AlHMe2 adsorbed on bare Cu(111) (molecularly adsorbed at 1.14 per nm²) was studied in r²SCAN+rVV10, where its net Bader charge on the adsorbate equals 0.23 e and its work function change on adsorption equals -0.21 eV. the Cr(CO)6/anatase TiO2(101) adsorption system with a bare substrate (molecularly adsorbed at 0.86 per nm²) was studied in r²SCAN+rVV10, where its net Bader charge on the adsorbate equals 0.01 e and its vacuum level shift on adsorption equals -0.57 eV. Within rev-vdW-DF2, SiCl3I on Si-terminated C54 TiSi2(111) with 8.8 preadsorbed Si atoms per nm² (periodic surface cell of 1.36 square nanometres) is found to have a net Bader charge on the adsorbate of -0.04 e, a work function change on adsorption of -0.04 eV and a highest harmonic wavenumber of the adsorbate of 575 cm-1. Within rev-vdW-DF2, the CH3OH adsorbate on Rh(111) precovered with acetylacetonate (acac) at an areal density of 1.9 nm⁻² (1.57 nm² cell, acac: acetylacetonate) is found to have a net Bader charge on the adsorbate of 0.07 e, a work function change on adsorption of -0.22 eV and a highest harmonic wavenumber of the adsorbate of 3220 cm-1. the SiHBr/Mo(110) adsorption system was studied in rev-vdW-DF2 (remark: some starts fell apart, so it may be short-lived), where its net Bader charge on the adsorbate equals -0.49 e, its work function change on adsorption (one adsorbate per 1.12 nm²) equals 0.20 eV and its highest harmonic wavenumber of the adsorbate equals 1522 cm-1. SiMe3(NMe2) adsorbed on bare α-MoO3(010) (molecularly adsorbed at 0.77 per nm²) was studied in r²SCAN+rVV10 (remark: the gap nearly closes, so it's sensitive to the cell and method; at best metastable, as a reacted form is lower in r2SCAN+rVV10), where its net Bader charge on the adsorbate equals 0.51 e, its vacuum level shift on adsorption equals -1.47 eV and its magnitude of the adsorbate's Hirshfeld spin moment equals 0.48 μB. Within rev-vdW-DF2, CH2CNCH2* on Al-terminated θ-CuAl2(001) (remark: the surface itself rearranges) is found to have a net Bader charge on the adsorbate of -2.30 e, a work function change on adsorption (one adsorbate per 1.46 nm²) of -0.11 eV and a highest harmonic wavenumber of the adsorbate of 3052 cm-1. Within r²SCAN+rVV10, SiMe3(NHSiMe3) adsorbed on bare MgO(100) (coverage 0.71 per nm², intact) is found to have a net Bader charge on the adsorbate of -0.09 e and a vacuum level shift on adsorption of -0.28 eV. the CH2CH/Ru(0001) adsorption system was studied in rev-vdW-DF2, where its net Bader charge on the adsorbate equals -0.45 e, its work function change on adsorption (one adsorbate per 1.02 nm²) equals -0.33 eV and its highest harmonic wavenumber of the adsorbate equals 3075 cm-1. Within r²SCAN+rVV10, OH adsorbed on amorphous HfO2 with 6.7 OH per nm² (molecularly adsorbed at 0.84 per nm²) (remark: one small patch, and a learned potential made the glass) is found to have a net Bader charge on the adsorbate of -0.71 e, a vacuum level shift on adsorption of 0.14 eV and a magnitude of the adsorbate's Hirshfeld spin moment of 0.00 μB. NH2NH on NH-precovered Ir(111) (7.8 NH/nm²) (periodic surface cell of 1.03 square nanometres) was studied in rev-vdW-DF2 (remark: the layer rearranges into a higher form than its reference, and a lower one may exist), where its net Bader charge on the adsorbate equals -0.25 e, its work function change on adsorption equals -0.30 eV and its highest harmonic wavenumber of the adsorbate equals 3373 cm-1. SiCl2OC(CH3)(CHC(CH3)(O)) adsorbed on Ru/Si-terminated CsCl-type RuSi(110) was studied in rev-vdW-DF2, where its net Bader charge on the adsorbate equals -0.31 e, its work function change on adsorption (one adsorbate per 1.7 nm²) equals -0.55 eV and its highest harmonic wavenumber of the adsorbate equals 3061 cm-1. Within r²SCAN+rVV10, N,N'-diisopropyl-N'',N''-dimethylguanidine adsorbed on α-cristobalite SiO2(101) with 4.9 single silanols per nm² (molecularly adsorbed at 0.61 per nm²) (remark: at best metastable, as a reacted form is lower in r2SCAN+rVV10) is found to have a net Bader charge on the adsorbate of 0.14 e and a vacuum level shift on adsorption of -0.67 eV. Within rev-vdW-DF2, MoO2N on Mo/N-terminated β-Mo2N(001) is found to have a net Bader charge on the adsorbate of -1.57 e, a work function change on adsorption (one adsorbate per 1.08 nm²) of 0.30 eV and a highest harmonic wavenumber of the adsorbate of 768 cm-1. Within rev-vdW-DF2, atomic Al adsorbed on Al/Ir-terminated IrAl(110) is found to have a net Bader charge on the adsorbate of 1.16 e, a work function change on adsorption (one adsorbate per 1.02 nm²) of -0.46 eV and a highest harmonic wavenumber of the adsorbate of 312 cm-1. SiH on Si-terminated NiSi2(111) was studied in rev-vdW-DF2, where its net Bader charge on the adsorbate equals 0.03 e, its work function change on adsorption (one adsorbate per 1.15 nm²) equals -0.02 eV and its highest harmonic wavenumber of the adsorbate equals 2026 cm-1. Within r²SCAN+rVV10, adsorbed HfCl4 on bare Pd(111) (molecularly adsorbed at 0.95 per nm²) is found to have a net Bader charge on the adsorbate of 0.02 e and a work function change on adsorption of 0.53 eV. Al(CH3)3Cl on Al-terminated RuAl(100) was studied in rev-vdW-DF2 (remark: an adsorbate has partly split), where its net Bader charge on the adsorbate equals -1.14 e, its work function change on adsorption (one adsorbate per 1.07 nm²) equals 0.29 eV and its highest harmonic wavenumber of the adsorbate equals 3002 cm-1. Within rev-vdW-DF2, Rh(PF3)3 adsorbed on Si-terminated MnP-type RhSi(011) (axes b < a < c) is found to have a net Bader charge on the adsorbate of -0.31 e, a work function change on adsorption (one adsorbate per 1.58 nm²) of 0.21 eV and a highest harmonic wavenumber of the adsorbate of 857 cm-1. AlMe2Cl adsorbed on amorphous Al2O3 with 7.2 F per nm² (molecularly adsorbed at 0.90 per nm²) was studied in r²SCAN+rVV10 (remark: one small patch, and a learned potential made the glass; the surface is metastable, as it has a lower form; a bond of the surface opens), where its net Bader charge on the adsorbate equals 0.07 e and its vacuum level shift on adsorption equals -0.12 eV. Al/Ni-terminated NiAl(110) with adsorbed Ni(PF3)3 was studied in rev-vdW-DF2, where its net Bader charge on the adsorbate equals -0.52 e, its work function change on adsorption (one adsorbate per 1.64 nm²) equals 0.24 eV and its highest harmonic wavenumber of the adsorbate equals 844 cm-1. Within r²SCAN+rVV10, SiH2I2/Si(100)-(2×1)-Cl (one Cl bonded to each dimer atom) (molecularly adsorbed at 0.85 per nm²) (remark: at best metastable, as a reacted form is lower in r2SCAN+rVV10) is found to have a net Bader charge on the adsorbate of 0.03 e and a vacuum level shift on adsorption of 0.04 eV. SiHI on Si-terminated CoSi2(111) was studied in rev-vdW-DF2, where its net Bader charge on the adsorbate equals 0.09 e, its work function change on adsorption (one adsorbate per 1.12 nm²) equals -0.11 eV and its highest harmonic wavenumber of the adsorbate equals 2118 cm-1. Within rev-vdW-DF2, AlCpI adsorbed on Al/Co-terminated CoAl(110) is found to have a net Bader charge on the adsorbate of -0.38 e, a work function change on adsorption (one adsorbate per 0.91 nm²) of -0.20 eV and a highest harmonic wavenumber of the adsorbate of 3044 cm-1.